[r2SCAN+rVV10] monoclinic (P21/c) Hf0.5Zr0.5O2 with Ti on 6.25% of the cation sites, clamped to the polar phase's (001) plane at -2% biaxial strain, in its own lowest orientation, one quasi-random Hf15Zr15Ti2O64 cell: mean Bader net atomic charge on titanium = 2.35 e, mean Bader net atomic charge on hafnium = 2.71 e, mean Bader net atomic charge on zirconium = 2.68 e, mean Bader net atomic charge on oxygen = -1.34 e
[r2SCAN+rVV10] tetragonal polymorph of ZrO2 (P42/nmc) with titanium replacing 12.5% of the host cations, in-plane lattice fixed to the polar phase's (111) plane at +2% biaxial strain, most stable orientation of this phase, one Zr28Ti4O64 special quasirandom structure (remark: the tetragonal cell is distorted, and is tetragonal only on average): mean Bader net atomic charge on titanium = 2.35 e, mean Bader net atomic charge on zirconium = 2.69 e, mean Bader net atomic charge on oxygen = -1.32 e
[r2SCAN+rVV10] Ti-doped antipolar orthorhombic Pbca HfO2 with 6.25% of the cation sites occupied by Ti, in-plane lattice fixed to the polar phase's (001) plane at +3% biaxial strain, most stable orientation of this phase, one Hf30Ti2O64 special quasirandom structure: mean Bader net atomic charge on titanium = 2.35 e, mean Bader net atomic charge on hafnium = 2.73 e, mean Bader net atomic charge on oxygen = -1.35 e
[r2SCAN+rVV10] tetragonal polymorph of ZrO2 (P42/nmc) with titanium replacing 6.25% of the host cations, in-plane lattice fixed to the polar phase's (001) plane at -2% biaxial strain, most stable orientation of this phase, one Zr30Ti2O64 special quasirandom structure: mean Bader net atomic charge on titanium = 2.33 e, mean Bader net atomic charge on zirconium = 2.69 e, mean Bader net atomic charge on oxygen = -1.34 e
[r2SCAN+rVV10] polar orthorhombic (Pca21) ZrO2 with Ti on 25% of the cation sites, stress-free, one quasi-random Zr24Ti8O64 cell: mean Bader net atomic charge on titanium = 2.35 e, mean Bader net atomic charge on zirconium = 2.69 e, mean Bader net atomic charge on oxygen = -1.30 e